Simulation summary

We ran r²SCAN ΔSCF on r²SCAN+rVV10 geometries on an O atom (in C9H9O3Ru; bonded to C, and to Ru of the surface; one of 2 alike) of the adsorbed product of the step Ru(dmbd)(CO)3 → C9H9O3Ru* + H* (Ru(dmbd)(CO)3 dissociates at a C-H bond of one of the diene's methyls; dmbd = 2,3-dimethylbutadiene) on Ru(0001), with a quarter layer of O in hcp hollows (2×2) (coverage 0.99 per nm²) (remark: its lab check passed, but had no case like this; the product may have lower forms) and found that its core-level O 1s binding energy (from the Fermi level, calibrated to one measured line) is 530.98 eV.

We ran PBEsol ΔSCF on r²SCAN+rVV10 geometries on an O atom (in CHO2; bonded to C, and to 2 Zn of the surface) of reacted HCOOH (split into CHO2 (on Zn) and H (on O)) on fluorinated wurtzite ZnO(10-10), with 11.9 F per nm² (coverage 0.75 per nm²) (remark: its lab check passed, but had no case like this; the surface is metastable, as it has a lower form; other products may be lower) and found that its core-level O 1s binding energy (from the vacuum level of the adsorbate-free surface, calibrated to one measured line) is 538.77 eV and its core-level O 1s binding-energy shift (relative to the substrate's own line) is 1.58 eV.

We ran PBEsol ΔSCF on r²SCAN+rVV10 geometries on an O atom (in a molecule with no bond to the surface; bonded to C; accepting 2 H bonds from O) of intact adsorbed hexafluoroacetylacetone (enol) on SiO<sub>2</sub> (amorphous, 4.1 surface OH per nm²) (coverage 0.69 × 10¹⁴ cm⁻²) (remark: its lab check passed, but had no case like this; one small patch, and a learned potential made the glass; the surface is metastable, as it has a lower form) and found that its core-level O 1s binding energy (from the vacuum level of the adsorbate-free surface, calibrated to one measured line) is 538.47 eV and its core-level O 1s binding-energy shift (relative to the substrate's own line) is 0.31 eV.

When an O atom (bonded to 2 Si at 1.60 to 1.63 Å with an angle of 148°; 4.4 Å into the amorphous SiO2 from the electrode's outer plane) in a stack of a-HfO<sub>2</sub>/a-SiO<sub>2</sub> MIM structure (TiN(001) electrodes, added O dose of 1.7 × 10¹⁴ atoms/cm²) is calculated with r²SCAN ΔSCF (remark: atoms' shifts narrowly missed their lab check; one small model of the interface; the oxide's binding energies are probably too high), the core-level O 1s binding energy (from the Fermi level, calibrated to one measured line) is 533.20 eV.

We ran r²SCAN ΔSCF on r²SCAN+rVV10 geometries on an O atom (in C3CoNO4; bonded to N, and to Si of the surface) of reacted Co(CO)3(NO) (inserted into a surface Si-Si bond) on H–Si(100)(2×1) with one Si–H bond per dimer atom (coverage 0.85 × 10¹⁴ cm⁻²) (remark: its lab check passed, but had no case like this; other products may be lower; less sure, as electrons probably drifted into a level that the hole pulls down) and found that its core-level O 1s binding energy (from the vacuum level of the adsorbate-free surface, calibrated to one measured line) is 536.49 eV.

We ran HSE06 ΔSCF on r²SCAN+rVV10 geometries on an O atom (bonded to C; O-C 1.14 Å; one of 2 alike) of intact adsorbed W(CO)6 on clean MgO(100) (coverage 0.71 × 10¹⁴ cm⁻²) (remark: its lab check passed, but had no case like this) and found that its core-level O 1s binding energy (from the vacuum level of the adsorbate-free surface, calibrated to one measured line) is 537.90 eV and its core-level O 1s binding-energy shift (relative to the substrate's own line) is 4.21 eV.

We ran r²SCAN ΔSCF on r²SCAN+rVV10 geometries on a surface O atom (bonded to 2 Al; 4.2 Å below the adsorbate-free surface's top heavy atom) beside intact adsorbed ZrCl4 on amorphous Al<sub>2</sub>O<sub>3</sub> with a surface fluorine density of 7.2 nm⁻² (coverage 0.90 × 10¹⁴ cm⁻²) (remark: its lab check passed, but had no case like this; one small patch, and a learned potential made the glass; the surface is metastable, as it has a lower form; a bond of the surface opens) and found that its core-level O 1s binding energy (from the vacuum level of the adsorbate-free surface, calibrated to one measured line) is 537.26 eV, its core-level O 1s binding-energy shift (relative to the substrate's own line) is -0.46 eV, its initial-state part of the O 1s shift (relative to the substrate's own line) is -0.28 eV and its final-state (screening) part of the O 1s shift (relative to the substrate's own line) is -0.18 eV.

When an O atom (in ClMoO2; bonded to Mo, and to Ge of the surface) of the adsorbed product of the step MoO2Cl2 → MoO2Cl* + Cl* on adsorbate-free Ge(100) with buckled Ge-Ge dimers in a p(2×2) arrangement (coverage 0.78 × 10¹⁴ cm⁻²) is calculated with r²SCAN ΔSCF on r²SCAN+rVV10 geometries (remark: its lab check passed, but had no case like this; the product may have lower forms; less sure, as electrons probably drifted into a level that the hole pulls down), the core-level O 1s binding energy (from the vacuum level of the adsorbate-free surface, calibrated to one measured line) is 535.13 eV.

When an O atom (bonded to B and C; one of 3 alike) of gaseous triisopropoxyborane (B(OiPr)3) (free molecule) is calculated with PBEsol ΔSCF on r²SCAN+rVV10 geometries, the core-level O 1s binding energy (from the vacuum level, calibrated to one measured line) is 537.75 eV and the core-level O 1s binding-energy shift (relative to O bonded to 2 H in gaseous H2O) is -2.15 eV.

When a surface O atom (bonded to 3 Hf, and to Hf of the adsorbate; 0.4 Å below the adsorbate-free surface's top heavy atom) beside intact adsorbed HfCl4 on clean m-HfO<sub>2</sub>(-111) (coverage 0.76 × 10¹⁴ cm⁻²) is calculated with r²SCAN ΔSCF on r²SCAN+rVV10 geometries (remark: its lab check passed, but had no case like this; partly dissociated, with a bond stretched by over 18%), the core-level O 1s binding energy (from the vacuum level of the adsorbate-free surface, calibrated to one measured line) is 535.67 eV, the core-level O 1s binding-energy shift (relative to the substrate's own line) is 0.19 eV, the initial-state part of the O 1s shift (relative to the substrate's own line) is 0.11 eV and the final-state (screening) part of the O 1s shift (relative to the substrate's own line) is 0.08 eV.

When a surface O atom (bonded to Si, and to Si of the adsorbate; 0.1 Å above the adsorbate-free surface's top heavy atom) beside the adsorbed product of the step O-H* + SiMe3(NMe2) → O-SiMe3* + HNMe2 on dimer-reconstructed Si<sub>0.5</sub>Ge<sub>0.5</sub>(100) bearing OH on Si and H on Ge in all dimers, in an alternating left-right pattern along the row (coverage 0.82 × 10¹⁴ cm⁻²) is calculated with HSE06 ΔSCF on r²SCAN+rVV10 geometries (remark: its lab check passed, but had no case like this; one random arrangement of the alloy; the product may have lower forms), the core-level O 1s binding energy (from the vacuum level of the adsorbate-free surface, calibrated to one measured line) is 535.73 eV.

We ran HSE06 ΔSCF on r²SCAN+rVV10 geometries on a surface O atom (bonded to 3 Zr; 1.2 Å below the surface's top heavy atom; one of 9 alike) of hydroxylated monoclinic ZrO2(-111), with 4.5 bridging OH per nm² (remark: its lab check passed, but had no case like this) and found that its core-level O 1s binding energy (from the vacuum level, calibrated to one measured line) is 534.06 eV and its core-level O 1s binding-energy shift (relative to the substrate's own line) is -0.58 eV.